crystal & system & method & remark & result \\
\hline
perovskite CaTiO$_{3}$ supercell of 8 formula units with 1 Ti replaced by Zn and another 2 by Nb & stress-free P1 structure, lowest-energy arrangement identified & r2SCAN+rVV10 & not checked against measurements & mean Ca–X distance (X = bonded atom) 2.451 Å; minimum Ca bond distance d$_{min}$ 2.274 Å; effective coordination number (ECN) of calcium 7.3; maximum deviation of calcium from its ideal crystallographic position 0.33 Å; mean Ti–X distance (X = bonded atom) 1.955 Å; minimum Ti bond distance d$_{min}$ 1.848 Å \\
perovskite CaTiO$_{3}$ with 2 Nd substituting for Ca and 1 Ca vacancy per 8 formula units & stress-free Pmm2 phase, lowest-energy configuration sampled & r2SCAN+rVV10 & not checked against measurements & mean Ca–X distance (X = bonded atom) 2.440 Å; minimum Ca bond distance d$_{min}$ 2.286 Å; effective coordination number (ECN) of calcium 6.9; maximum deviation of calcium from its ideal crystallographic position 0.41 Å; mean Nd–X distance (X = bonded atom) 2.548 Å; minimum Nd bond distance d$_{min}$ 2.482 Å \\
Ruddlesden-Popper form of Ca$_{5}$Zr$_{4}$O$_{13}$ & stress-free, space group Cmc21 & r2SCAN+rVV10 & not checked against measurements & mean Ca–X distance (X = bonded atom) 2.406 Å; minimum Ca bond distance d$_{min}$ 2.251 Å; effective coordination number (ECN) of calcium 5.9; maximum deviation of calcium from its ideal crystallographic position 0.43 Å; mean Zr–X distance (X = bonded atom) 2.099 Å; minimum Zr bond distance d$_{min}$ 2.070 Å \\